Computed values

freestanding HfO2 membrane with (001) faces and 6 cation layers, derived from the monoclinic P21/c polymorph, at +1.5% biaxial strain, bare by HSE06 on r²SCAN+rVV10 geometries (remark: not checked against measurements) → surface energy γ (mean of both faces, relative to the equally strained crystal) 1.65 J m-2, formation energy from unstrained monoclinic (P21/c) bulk 486.9 meV per cation, energy of the bulk counterpart under the same strain above the strain-free bulk P21/c phase 21.5 meV per cation, absolute value of the vacuum-level discontinuity across the film 0.00 eV